## Bi2Sb2SeTe5 in C2/m
SevenNet-0+D3(BJ) (machine-learned potential) results
B_0: 39 GPa